- gas-phase protolysis Ir(acac)(CO)2 + HN(CH3)2 → Ir(N(CH3)2)(CO)2 + Hacac, Hacac: acetylacetone (enol), acac: acetylacetonate: transition-state theory with Eckart tunneling on PW6B95-D3(BJ)//ωB97X-D3(BJ) (remark: the same calculation in ωB97M-V missed its lab check on rates; a lower saddle may exist) log10 of the rate constant in cm³ molecule⁻¹ s⁻¹ (100 °C, high-pressure limit) -28.6, log10 of the rate constant in cm³ molecule⁻¹ s⁻¹ (200 °C, high-pressure limit) -25.6, log10 of the rate constant in cm³ molecule⁻¹ s⁻¹ (300 °C, high-pressure limit) -23.7, log10 of the rate constant in cm³ molecule⁻¹ s⁻¹ (400 °C, high-pressure limit) -22.3
- gas-phase proton-transfer reaction Al(CH3)3 + CH3OH → Al(CH3O)(CH3)2 + CH4: transition-state theory with Eckart tunneling on PBE0-D3(BJ)//ωB97X-D3(BJ) (remark: the same calculation in ωB97M-V missed its lab check on rates; overstated, as the saddle lies below the reactants) log10 of the rate constant in cm³ molecule⁻¹ s⁻¹ (100 °C, high-pressure limit) -10.7, log10 of the rate constant in cm³ molecule⁻¹ s⁻¹ (200 °C, high-pressure limit) -11.4, log10 of the rate constant in cm³ molecule⁻¹ s⁻¹ (300 °C, high-pressure limit) -11.7, log10 of the rate constant in cm³ molecule⁻¹ s⁻¹ (400 °C, high-pressure limit) -12.0
- gas-phase reaction MoF6 + Si(OH)(NH2)3 → Mo(OSi(NH2)3)F5 + HF, second reactant: a molecular model of a silanol on nitride; surface modeled: silicon nitride: transition-state theory with Eckart tunneling on PBE0-D3(BJ)//ωB97X-D3(BJ) (remark: not checked against measurements) log10 of the rate constant in cm³ molecule⁻¹ s⁻¹ (100 °C, high-pressure limit) -20.6, log10 of the rate constant in cm³ molecule⁻¹ s⁻¹ (200 °C, high-pressure limit) -19.5, log10 of the rate constant in cm³ molecule⁻¹ s⁻¹ (300 °C, high-pressure limit) -18.8, log10 of the rate constant in cm³ molecule⁻¹ s⁻¹ (400 °C, high-pressure limit) -18.3
- gas-phase reaction SiCl(CH3)3 + Si(OH)2(OSiH3)2 → Si(CH3)3(OSi(OH)(OSiH3)2) + HCl, second reactant: a molecular model of a geminal silanol; surface modeled: silica: transition-state theory with Eckart tunneling on r2SCAN-D4//ωB97X-D3(BJ) (remark: not checked against measurements) log10 of the rate constant in cm³ molecule⁻¹ s⁻¹ (100 °C, high-pressure limit) -31.0, log10 of the rate constant in cm³ molecule⁻¹ s⁻¹ (200 °C, high-pressure limit) -28.0, log10 of the rate constant in cm³ molecule⁻¹ s⁻¹ (300 °C, high-pressure limit) -26.1, log10 of the rate constant in cm³ molecule⁻¹ s⁻¹ (400 °C, high-pressure limit) -24.7
- SiH(CH3)3 + Si2H6 → SiH2(CH3)2 + CH3SiH2SiH3 (gas-phase ligand exchange): transition-state theory with Eckart tunneling on CCSD(T)//ωB97X-D3(BJ) (remark: not checked against measurements) log10 of the rate constant in cm³ molecule⁻¹ s⁻¹ (100 °C, high-pressure limit) -57.1, log10 of the rate constant in cm³ molecule⁻¹ s⁻¹ (200 °C, high-pressure limit) -48.2, log10 of the rate constant in cm³ molecule⁻¹ s⁻¹ (300 °C, high-pressure limit) -42.4, log10 of the rate constant in cm³ molecule⁻¹ s⁻¹ (400 °C, high-pressure limit) -38.2
- addition reaction MoO2Br2 + CH3OH → MoO(CH3O)(OH)Br2 in the gas phase: transition-state theory with Eckart tunneling on PW6B95-D3(BJ)//ωB97X-D3(BJ) (remark: not checked against measurements; may be far slower at low pressure) log10 of the rate constant in cm³ molecule⁻¹ s⁻¹ (100 °C, high-pressure limit) -23.5, log10 of the rate constant in cm³ molecule⁻¹ s⁻¹ (200 °C, high-pressure limit) -21.8, log10 of the rate constant in cm³ molecule⁻¹ s⁻¹ (300 °C, high-pressure limit) -20.5, log10 of the rate constant in cm³ molecule⁻¹ s⁻¹ (400 °C, high-pressure limit) -19.6
- the gas-phase protolysis SiBr4 + HCOOH → SiBr3OCHO + HBr: transition-state theory with Eckart tunneling on CCSD(T)//ωB97X-D3(BJ) (remark: the same calculation in ωB97M-V missed its lab check on rates; part of the path wasn't followed, so the barrier may be higher; its basis overbinds saddles with such heavy atoms, so the barrier is probably too low) log10 of the rate constant in cm³ molecule⁻¹ s⁻¹ (100 °C, high-pressure limit) -26.4, log10 of the rate constant in cm³ molecule⁻¹ s⁻¹ (200 °C, high-pressure limit) -23.9, log10 of the rate constant in cm³ molecule⁻¹ s⁻¹ (300 °C, high-pressure limit) -22.3, log10 of the rate constant in cm³ molecule⁻¹ s⁻¹ (400 °C, high-pressure limit) -21.1
- gas-phase reaction Si(CH3)2(N(CH3)2)2 + C6H5OH → Si(CH3)2(OC6H5)(N(CH3)2) + HN(CH3)2, second reactant: a molecular model of a phenolic hydroxyl; surface modeled: an oxidised carbon mask, or a resist: transition-state theory with Eckart tunneling on PBE0-D3(BJ)//ωB97X-D3(BJ) (remark: not checked against measurements; part of the path wasn't followed, so the barrier may be higher) log10 of the rate constant in cm³ molecule⁻¹ s⁻¹ (100 °C, high-pressure limit) -23.7, log10 of the rate constant in cm³ molecule⁻¹ s⁻¹ (200 °C, high-pressure limit) -22.2, log10 of the rate constant in cm³ molecule⁻¹ s⁻¹ (300 °C, high-pressure limit) -21.2, log10 of the rate constant in cm³ molecule⁻¹ s⁻¹ (400 °C, high-pressure limit) -20.5
- the gas-phase abstraction Pt(CH3)2(cod) + OH → Pt(cyclo[CH2CH2CHCHCH2CHCHCH])(CH3)2 + H2O, cod: 1,5-cyclooctadiene: transition-state theory with Eckart tunneling on r2SCAN-D4//ωB97X-D3(BJ) (remark: not checked against measurements; overstated, as the saddle lies below the reactants) log10 of the rate constant in cm³ molecule⁻¹ s⁻¹ (100 °C, high-pressure limit) -9.3, log10 of the rate constant in cm³ molecule⁻¹ s⁻¹ (200 °C, high-pressure limit) -9.3, log10 of the rate constant in cm³ molecule⁻¹ s⁻¹ (300 °C, high-pressure limit) -9.5, log10 of the rate constant in cm³ molecule⁻¹ s⁻¹ (400 °C, high-pressure limit) -9.8
- the gas-phase reaction Al(CH3CH(CH3)O)(CH3)2 + Si(NH2)4 → Al(CH3)2(NH2) + Si(NH2)3(OCH(CH3)2), second reactant: a molecular model of an amino group; surface modeled: silicon nitride: transition-state theory with Eckart tunneling on ωB97M-V//ωB97X-D3(BJ) (remark: not checked against measurements; the pair has a much lower bound form, so the molecule may stay on the site instead; overstated, as the saddle lies below the reactants) log10 of the rate constant in cm³ molecule⁻¹ s⁻¹ (100 °C, high-pressure limit) -9.9, log10 of the rate constant in cm³ molecule⁻¹ s⁻¹ (200 °C, high-pressure limit) -11.2, log10 of the rate constant in cm³ molecule⁻¹ s⁻¹ (300 °C, high-pressure limit) -12.2, log10 of the rate constant in cm³ molecule⁻¹ s⁻¹ (400 °C, high-pressure limit) -12.8
- gas-phase silylation Ir(CH2CHCHCH2)Cp + SiH4 → Ir(CH2CHCHCH2)(SiH3) + CpH: transition-state theory with Eckart tunneling on PBE0-D3(BJ)//ωB97X-D3(BJ) (remark: not checked against measurements; in ωB97M-V at 300 °C it's limited by the products' separation, so only an upper bound) log10 of the rate constant in cm³ molecule⁻¹ s⁻¹ (100 °C, high-pressure limit) -34.1, log10 of the rate constant in cm³ molecule⁻¹ s⁻¹ (200 °C, high-pressure limit) -28.2, log10 of the rate constant in cm³ molecule⁻¹ s⁻¹ (300 °C, high-pressure limit) -24.3, log10 of the rate constant in cm³ molecule⁻¹ s⁻¹ (400 °C, high-pressure limit) -21.8
- gas-phase ligand exchange IrCp(CO)2 + Al(CH3)3 → Ir(CH3)(CO)2 + Al(CH3)2Cp: transition-state theory with Eckart tunneling on r2SCAN-D4//ωB97X-D3(BJ) (remark: not checked against measurements; one step's saddle wasn't found in DFT) log10 of the rate constant in cm³ molecule⁻¹ s⁻¹ (100 °C, high-pressure limit) -29.8, log10 of the rate constant in cm³ molecule⁻¹ s⁻¹ (200 °C, high-pressure limit) -25.9, log10 of the rate constant in cm³ molecule⁻¹ s⁻¹ (300 °C, high-pressure limit) -23.9, log10 of the rate constant in cm³ molecule⁻¹ s⁻¹ (400 °C, high-pressure limit) -22.6
- Al(CH3)2Cl + Si2H6 → AlH(CH3)2 + SiH3SiH2Cl (gas-phase ligand exchange): transition-state theory with Eckart tunneling on CCSD(T)//ωB97X-D3(BJ) (remark: not checked against measurements) log10 of the rate constant in cm³ molecule⁻¹ s⁻¹ (100 °C, high-pressure limit) -26.8, log10 of the rate constant in cm³ molecule⁻¹ s⁻¹ (200 °C, high-pressure limit) -24.2, log10 of the rate constant in cm³ molecule⁻¹ s⁻¹ (300 °C, high-pressure limit) -22.5, log10 of the rate constant in cm³ molecule⁻¹ s⁻¹ (400 °C, high-pressure limit) -21.3
- addition reaction MoO2Br2 + SiH4 → MoH(O)(SiH3O)Br2 in the gas phase: transition-state theory with Eckart tunneling on r2SCAN-D4//ωB97X-D3(BJ) (remark: not checked against measurements; may be far slower at low pressure) log10 of the rate constant in cm³ molecule⁻¹ s⁻¹ (100 °C, high-pressure limit) -24.8, log10 of the rate constant in cm³ molecule⁻¹ s⁻¹ (200 °C, high-pressure limit) -22.4, log10 of the rate constant in cm³ molecule⁻¹ s⁻¹ (300 °C, high-pressure limit) -20.8, log10 of the rate constant in cm³ molecule⁻¹ s⁻¹ (400 °C, high-pressure limit) -19.6
- the gas-phase ligand exchange Co(CH2CHCH2)(CO)3 + AlCl3 → CoCl(CO)3 + Al(CH2CHCH2)Cl2: transition-state theory with Eckart tunneling on PW6B95-D3(BJ)//ωB97X-D3(BJ) (ωB97X-V for some structures) (remark: not checked against measurements; needs a change of spin, so may be far slower; overstated, as the saddle lies below the reactants) log10 of the rate constant in cm³ molecule⁻¹ s⁻¹ (100 °C, singlet path, high-pressure limit) -14.5, log10 of the rate constant in cm³ molecule⁻¹ s⁻¹ (200 °C, singlet path, high-pressure limit) -13.8, log10 of the rate constant in cm³ molecule⁻¹ s⁻¹ (300 °C, singlet path, high-pressure limit) -14.0, log10 of the rate constant in cm³ molecule⁻¹ s⁻¹ (400 °C, singlet path, high-pressure limit) -14.1
- gas-phase abstraction Rh(Me-amd)(CO)2 + H → Rh(CH3NC(CH2)NCH3)(CO)2 + H2, Me-amd: N,N'-dimethylacetamidinate: transition-state theory with Eckart tunneling on PW6B95-D3(BJ)//ωB97X-D3(BJ) (remark: not checked against measurements) log10 of the rate constant in cm³ molecule⁻¹ s⁻¹ (100 °C, high-pressure limit) -14.4, log10 of the rate constant in cm³ molecule⁻¹ s⁻¹ (200 °C, high-pressure limit) -13.8, log10 of the rate constant in cm³ molecule⁻¹ s⁻¹ (300 °C, high-pressure limit) -13.4, log10 of the rate constant in cm³ molecule⁻¹ s⁻¹ (400 °C, high-pressure limit) -13.0
- homogeneous gas-phase silylation step Al(CH3)2Cl + SiH2Cl2 → Al(SiHCl2)(CH3)2 + HCl: transition-state theory with Eckart tunneling on r2SCAN-D4//ωB97X-D3(BJ) (remark: not checked against measurements) log10 of the rate constant in cm³ molecule⁻¹ s⁻¹ (100 °C, high-pressure limit) -35.0, log10 of the rate constant in cm³ molecule⁻¹ s⁻¹ (200 °C, high-pressure limit) -30.7, log10 of the rate constant in cm³ molecule⁻¹ s⁻¹ (300 °C, high-pressure limit) -27.8, log10 of the rate constant in cm³ molecule⁻¹ s⁻¹ (400 °C, high-pressure limit) -25.7
- MoF6 + Al(C2H5)3 → Mo(C2H5)F5 + Al(C2H5)2F (gas-phase ligand exchange): transition-state theory with Eckart tunneling on r2SCAN-D4//ωB97X-D3(BJ) (remark: not checked against measurements) log10 of the rate constant in cm³ molecule⁻¹ s⁻¹ (100 °C, high-pressure limit) -12.5, log10 of the rate constant in cm³ molecule⁻¹ s⁻¹ (200 °C, high-pressure limit) -13.0, log10 of the rate constant in cm³ molecule⁻¹ s⁻¹ (300 °C, high-pressure limit) -13.4, log10 of the rate constant in cm³ molecule⁻¹ s⁻¹ (400 °C, high-pressure limit) -13.6
- MoO2Br2 + Si2H6 → MoH(O)2Br + SiH3SiH2Br (gas-phase ligand exchange): transition-state theory with Eckart tunneling on r2SCAN-D4//ωB97X-D3(BJ) (remark: not checked against measurements) log10 of the rate constant in cm³ molecule⁻¹ s⁻¹ (100 °C, high-pressure limit) -30.1, log10 of the rate constant in cm³ molecule⁻¹ s⁻¹ (200 °C, high-pressure limit) -26.8, log10 of the rate constant in cm³ molecule⁻¹ s⁻¹ (300 °C, high-pressure limit) -24.6, log10 of the rate constant in cm³ molecule⁻¹ s⁻¹ (400 °C, high-pressure limit) -23.0
- gas-phase proton-transfer reaction IrF6 + N2H4 → Ir(NH2NH)F5 + HF: transition-state theory with Eckart tunneling on PBE0-D3(BJ)//ωB97X-D3(BJ) (remark: the same calculation in ωB97M-V missed its lab check on rates; in ωB97M-V at 300 °C it's limited by collisions, so only an upper bound; spin-contaminated; one step's saddle wasn't found in DFT; needs a change of spin, so may be far slower; overstated, as the saddle lies below the reactants; strong spin-orbit coupling is left out) log10 of the rate constant in cm³ molecule⁻¹ s⁻¹ (100 °C, doublet path, high-pressure limit) -9.4, log10 of the rate constant in cm³ molecule⁻¹ s⁻¹ (200 °C, doublet path, high-pressure limit) -9.3, log10 of the rate constant in cm³ molecule⁻¹ s⁻¹ (300 °C, doublet path, high-pressure limit) -9.3, log10 of the rate constant in cm³ molecule⁻¹ s⁻¹ (400 °C, doublet path, high-pressure limit) -9.3
- gas-phase proton-transfer reaction SiH(CH3)3 + HCOOH → Si(CH3)3(OCHO) + H2: transition-state theory with Eckart tunneling on ωB97M-V//ωB97X-D3(BJ) (remark: this method missed its lab check on rates) log10 of the rate constant in cm³ molecule⁻¹ s⁻¹ (100 °C, high-pressure limit) -30.6, log10 of the rate constant in cm³ molecule⁻¹ s⁻¹ (200 °C, high-pressure limit) -27.2, log10 of the rate constant in cm³ molecule⁻¹ s⁻¹ (300 °C, high-pressure limit) -25.0, log10 of the rate constant in cm³ molecule⁻¹ s⁻¹ (400 °C, high-pressure limit) -23.4
- the gas-phase silylation TiI4 + Si2H6 → Ti(SiH3)I3 + SiH3I: transition-state theory with Eckart tunneling on PBE0-D3(BJ)//ωB97X-D3(BJ) (remark: not checked against measurements) log10 of the rate constant in cm³ molecule⁻¹ s⁻¹ (100 °C, high-pressure limit) -33.7, log10 of the rate constant in cm³ molecule⁻¹ s⁻¹ (200 °C, high-pressure limit) -29.6, log10 of the rate constant in cm³ molecule⁻¹ s⁻¹ (300 °C, high-pressure limit) -26.9, log10 of the rate constant in cm³ molecule⁻¹ s⁻¹ (400 °C, high-pressure limit) -24.9
- gas-phase protolysis MoH2Cp2 + HCl → MoHCp2Cl + H2: transition-state theory with Eckart tunneling on PBE0-D3(BJ)//ωB97X-D3(BJ) (remark: the same calculation in ωB97M-V missed its lab check on rates) log10 of the rate constant in cm³ molecule⁻¹ s⁻¹ (100 °C, high-pressure limit) -27.7, log10 of the rate constant in cm³ molecule⁻¹ s⁻¹ (200 °C, high-pressure limit) -24.5, log10 of the rate constant in cm³ molecule⁻¹ s⁻¹ (300 °C, high-pressure limit) -22.4, log10 of the rate constant in cm³ molecule⁻¹ s⁻¹ (400 °C, high-pressure limit) -20.9
- gas-phase abstraction Co(tmeda)Cl2 + CH3 → Co(CH3N(CH3)CH2CHN(CH3)CH3)Cl2 + CH4, tmeda: tetramethylethylenediamine: transition-state theory with Eckart tunneling on PBE0-D3(BJ)//ωB97X-D3(BJ) (remark: not checked against measurements; spin-contaminated) log10 of the rate constant in cm³ molecule⁻¹ s⁻¹ (100 °C, high-pressure limit) -16.3, log10 of the rate constant in cm³ molecule⁻¹ s⁻¹ (200 °C, high-pressure limit) -15.7, log10 of the rate constant in cm³ molecule⁻¹ s⁻¹ (300 °C, high-pressure limit) -15.3, log10 of the rate constant in cm³ molecule⁻¹ s⁻¹ (400 °C, high-pressure limit) -15.0